r2SCAN predicts that Ag2Cu2Fe5NaSe10 (#3) has a volume of 25.3 Å³/atom.